{"formula": "ilmenite-type CoTiO3", "case": "(10-10) biaxial strain, ε∥ = +3%, ε⊥ = 0", "xc": "rigid-ion Morse (force field)", "strain energy [meV/atom]": 19.09, "average in-plane stress (σxx + σyy)/2 (tensile > 0) [GPa]": 8.823}
{"formula": "ordered Mg0.5Zn0.5O", "sg": "No. 156", "case": "-2.25% isotropic strain within the (0001) plane", "xc": "PET-OMAD-S (machine-learned potential)", "strain energy [meV/atom]": 8.030, "average in-plane stress (σxx + σyy)/2 (tensile > 0) [GPa]": -4.856}
{"formula": "ordered Si0.5Sn0.5", "sg": "No. 51", "case": "+0.75% isotropic strain within the (001) plane", "xc": "PET-MAD-S 1.6 (machine-learned potential)", "strain energy [meV/atom]": 0.897, "average in-plane stress (σxx + σyy)/2 (tensile > 0) [GPa]": 0.703}
{"formula": "rutile TiO2", "sg": "P42/mnm", "case": "+2% uniaxial strain along [001]", "xc": "DFT-LDA", "strain energy [meV/atom]": 4.892, "uniaxial stress σ (positive in tension) [GPa]": 7.746}
{"formula": "GaAlB2N4", "sg": "No. 156", "case": "-4.5% isotropic strain within the (0001) plane", "xc": "PET-MAD-S 1.6 (machine-learned potential)", "strain energy [meV/atom]": 71.03, "average in-plane stress (σxx + σyy)/2 (tensile > 0) [GPa]": -32.84}
{"formula": "Ti3Ta5C4", "sg": "No. 156", "case": "[0001] axis strained by -1.5%, remaining dimensions unchanged", "xc": "DFT (PBE)", "strain energy [meV/atom]": 3.800, "uniaxial stress σ (positive in tension) [GPa]": -6.381}
{"formula": "Pt2NiAg2Cu7", "sg": "No. 25", "case": "(001) biaxial strain, ε∥ = +2%, ε⊥ = 0", "xc": "DFT-LDA", "remark": "doubtful", "strain energy [meV/atom]": 12.09}
{"formula": "cuprite Cu2O", "case": "+0.8% isotropic strain within the (110) plane", "xc": "PET-MAD-S 1.6 (machine-learned potential)", "strain energy [meV/atom]": 0.230, "average in-plane stress (σxx + σyy)/2 (tensile > 0) [GPa]": 0.382}
{"formula": "Al7Te10", "sg": "No. 155", "case": "-1% isotropic strain within the (10-10) plane", "xc": "DFT (PBEsol)", "strain energy [meV/atom]": 1.068, "average in-plane stress (σxx + σyy)/2 (tensile > 0) [GPa]": -0.520}
{"formula": "La3YO6", "sg": "No. 156", "case": "-2% [1-100] uniaxial strain", "xc": "MACE-MPA-0 (machine-learned potential)", "strain energy [meV/atom]": 0.556, "uniaxial stress σ (positive in tension) [GPa]": -0.778}
{"formula": "ordered W0.5Mo0.5Al5", "sg": "No. 149", "case": "-1% isotropic strain within the (0001) plane", "xc": "MACE-MPA-0 (machine-learned potential)", "strain energy [meV/atom]": 2.706, "average in-plane stress (σxx + σyy)/2 (tensile > 0) [GPa]": -2.934}
{"formula": "Au3Cu3Sn5Bi", "sg": "No. 156", "case": "+1.6% isotropic strain within the (0001) plane", "xc": "PET-OMAD-S (machine-learned potential)", "strain energy [meV/atom]": 4.385, "average in-plane stress (σxx + σyy)/2 (tensile > 0) [GPa]": 2.077}